First-principles data

Task: estimate the PBEsol with a finer k-mesh on r2SCAN+rVV10 geometries result for a polar Pca2_1 Hf0.5Zr0.5O2(001) slab between the N faces of two TiN(111) electrodes shorted together (8 cation planes thick, ordered alloy, rock-salt TiN strained to fit the film, abrupt single-domain model, polarization counted from cubic fluorite, with 1/2 H added for each outermost cation at its top interface, at the top electrode) (remark: the same calculation in r2SCAN+rVV10 missed its lab check; an electrode reconstructed; includes any change in the interface's bonding).
Answer: n-type SBH difference between polarization states (away from minus toward the electrode) -1.80 eV

Task: estimate the LDA on r2SCAN+rVV10 geometries result for a shorted thin-film capacitor of wurtzite-structured ZnO(0001) with Ti-terminated TiN(111) as top and bottom electrodes (8 cation planes across the film, misfit taken up by straining the rock-salt TiN, single-domain configuration) (remark: the same calculation in r2SCAN+rVV10 missed its lab check; an interface reacted; sensitive to the k-mesh; carriers spilled into the film in r2SCAN+rVV10, so barriers and fields reflect a pinned band edge, not the interface; includes any change in the interface's bonding).
Answer: n-type SBH difference between polarization states (away from minus toward the electrode) -0.43 eV

Q: What does PBEsol with a finer k-mesh on r2SCAN+rVV10 geometries give for the Mo/o-Hf0.5Zr0.5O2/Mo stack in short circuit ((001)-oriented Pca2_1 film, (110)-oriented metal) (8 cation planes thick, ordered alloy, bcc Mo strained to fit the film, abrupt single-domain model, polarization counted from cubic fluorite, with Ti in place of all the outermost cations at its top interface, at the bottom electrode) (remark: the same calculation in r2SCAN+rVV10 missed its lab check; includes any change in the interface's bonding)?
A: The n-type SBH difference between polarization states (away from minus toward the electrode) is 0.01 eV.

Task: estimate the PBEsol with a finer k-mesh on r2SCAN+rVV10 geometries result for a shorted thin-film capacitor of wurtzite-structured Ga0.67Sc0.33N(0001) with C-terminated TaC(111) as top and bottom electrodes (8 cation planes in the film, cation-ordered with zigzag chains of the minority species, lattice mismatch taken up by straining the rock-salt TaC, sharp-interface monodomain model) (remark: the same calculation in r2SCAN+rVV10 missed its lab check; includes any change in the interface's bonding).
Answer: n-type SBH difference between polarization states (away from minus toward the electrode) -0.30 eV

Task: estimate the TASK on r2SCAN+rVV10 geometries result for the Mo(110)/wz-Al0.67Sc0.33N(0001)/Mo(110) heterostructure under short-circuit conditions (8 cation planes thick, ordered alloy with zigzag chains of the rarer cation, bcc Mo strained to fit the film, abrupt single-domain model, with 1/3 N added for each outermost cation at its top interface, at the bottom electrode) (remark: the same calculation in r2SCAN+rVV10 missed its lab check; an electrode reconstructed; includes any change in the interface's bonding).
Answer: n-type SBH difference between polarization states (away from minus toward the electrode) -0.41 eV

Task: estimate the LDA on r2SCAN+rVV10 geometries result for a wurtzite-type AlN(0001) layer contacted on both sides by grounded TiC(110) electrodes (8 cation planes across the film, misfit taken up by straining the rock-salt TiC, single-domain configuration) (remark: the same calculation in r2SCAN+rVV10 missed its lab check; an electrode reconstructed; an interface reacted; includes any change in the interface's bonding).
Answer: n-type SBH difference between polarization states (away from minus toward the electrode) 0.41 eV

Q: What does PBEsol on r2SCAN+rVV10 geometries give for a short-circuited Pt(111)/Hf0.5Zr0.5O2(111)/Pt(111) capacitor with the film in the ferroelectric Pca2_1 phase (6 cation planes thick, ordered alloy, fcc Pt strained to fit the film, abrupt single-domain model, polarization counted from cubic fluorite, with Al in place of all the outermost cations and 1/2 O removed for each outermost cation at its top interface, at the top electrode) (remark: the same calculation in r2SCAN+rVV10 missed its lab check; an electrode reconstructed; includes any change in the interface's bonding)?
A: The n-type SBH difference between polarization states (away from minus toward the electrode) is -0.46 eV.

Q: What does PBEsol with a finer k-mesh on r2SCAN+rVV10 geometries give for a RuAl(001)/KNbO3(001)/RuAl(001) capacitor (P4mm film, Ru-terminated electrodes) under short-circuit boundary conditions (16 cation planes thick, ending in NbO2 below and KO above, CsCl-type RuAl strained to fit the film, abrupt single-domain model, at the top electrode) (remark: the same calculation in r2SCAN+rVV10 missed its lab check; the electrode is strained by up to 5.8%; sensitive to the k-mesh; carriers spilled into the film in r2SCAN+rVV10, so barriers and fields reflect a pinned band edge, not the interface; includes any change in the interface's bonding)?
A: The n-type SBH difference between polarization states (away from minus toward the electrode) is 0.27 eV.

Q: What does PBEsol on r2SCAN+rVV10 geometries give for a polar Pca2_1 Hf0.5Zr0.5O2(001) slab between the O faces of two IrO2(100) electrodes shorted together (8 cation planes thick, ordered alloy, rutile IrO2 strained to fit the film, abrupt single-domain model, polarization counted from cubic fluorite, with 1 O added for each outermost cation at its top interface, at the top electrode) (remark: the same calculation in r2SCAN+rVV10 missed its lab check; carriers spilled into the film in r2SCAN+rVV10, so barriers and fields reflect a pinned band edge, not the interface; includes any change in the interface's bonding)?
A: The n-type SBH difference between polarization states (away from minus toward the electrode) is -1.15 eV.

Q: What does RPBE on r2SCAN+rVV10 geometries give for a wurtzite-phase Zn0.67Mg0.33O (0001) layer between two grounded Ru (0001) contacts (8-cation-layer film, minority cations ordered in zigzag chains, hcp-Ru electrodes strained to the film lattice, monodomain model with sharp interfaces) (remark: the same calculation in r2SCAN+rVV10 missed its lab check; a band edge is near the Fermi level in r2SCAN+rVV10, so carriers may spill into the film; includes any change in the interface's bonding)?
A: The n-type SBH difference between polarization states (away from minus toward the electrode) is -0.99 eV.

Q: What does LDA on r2SCAN+rVV10 geometries give for a short-circuited Ir(111)/Hf0.5Zr0.5O2(111)/Ir(111) capacitor with the film in the ferroelectric Pca2_1 phase (6 cation planes thick, ordered alloy, fcc Ir strained to fit the film, abrupt single-domain model, polarization counted from cubic fluorite, with 1/2 O removed and 1/2 N added for each outermost cation at its top interface, at the bottom electrode) (remark: the same calculation in r2SCAN+rVV10 missed its lab check; includes any change in the interface's bonding)?
A: The n-type SBH difference between polarization states (away from minus toward the electrode) is -0.17 eV.

Task: estimate the PBEsol on r2SCAN+rVV10 geometries result for the Pt(111)/wz-Al0.67Sc0.33N(0001)/Pt(111) heterostructure under short-circuit conditions (8 cation planes thick, ordered alloy with zigzag chains of the rarer cation, fcc Pt strained to fit the film, abrupt single-domain model, with Ru in place of the metal of the electrode's first plane at its top interface, at the top electrode) (remark: the same calculation in r2SCAN+rVV10 missed its lab check; an electrode reconstructed; includes any change in the interface's bonding).
Answer: n-type SBH difference between polarization states (away from minus toward the electrode) -0.21 eV

Q: What does PBEsol with a finer k-mesh on r2SCAN+rVV10 geometries give for the W/o-Hf0.5Zr0.5O2/W stack in short circuit ((001)-oriented Pca2_1 film, (110)-oriented metal) (8 cation planes thick, ordered alloy, bcc W strained to fit the film, abrupt single-domain model, polarization counted from cubic fluorite, with 1 O removed for each outermost cation at its top interface, at the top electrode) (remark: the same calculation in r2SCAN+rVV10 missed its lab check; includes any change in the interface's bonding)?
A: The n-type SBH difference between polarization states (away from minus toward the electrode) is 0.79 eV.

Q: What does PBEsol on r2SCAN+rVV10 geometries give for (0001)-oriented WZ GaN between two shorted SrMoO3(001) electrodes terminated by MoO2 planes (monodomain film of 8 cation layers, SrMoO3 in the cubic perovskite structure strained to match it, abrupt interfaces) (remark: the same calculation in r2SCAN+rVV10 missed its lab check; a band edge is near the Fermi level in r2SCAN+rVV10, so carriers may spill into the film; includes any change in the interface's bonding)?
A: The n-type SBH difference between polarization states (away from minus toward the electrode) is 1.08 eV.

Q: What does LDA on r2SCAN+rVV10 geometries give for a shorted capacitor of wurtzite Ga0.67Sc0.33N (0001) between Ni-ended NiAl(001) electrodes (8 cation planes thick, ordered alloy with zigzag chains of the rarer cation, CsCl-type NiAl strained to fit the film, abrupt single-domain model) (remark: the same calculation in r2SCAN+rVV10 missed its lab check; includes any change in the interface's bonding)?
A: The n-type SBH difference between polarization states (away from minus toward the electrode) is 0.40 eV.

Q: What does r2SCAN+rVV10 give for tetragonal (P4mm) BaTiO3(001) sandwiched between short-circuited Pt(001) electrodes (thickness 17 cation planes, terminated by BaO, in-plane biaxial strain -3%, face-centered cubic platinum strained to match the ferroelectric, abrupt junctions, single-domain state) (remark: this method missed its lab check; includes any change in the interface's bonding)?
A: The n-type SBH difference between polarization states (away from minus toward the electrode) is -0.30 eV and the effective screening length is -0.024 Å.